Computed values

When As3SrZr2 in P-3m1, #164 is calculated with the RPA on formation and cohesion (on r2SCAN's orbitals) (remark: from hcp Zr), the formation energy by the RPA is -1.25 eV per atom.